DFT results

- L12 TiCo3: PW91 magnetization M 0.00 μ_B/atom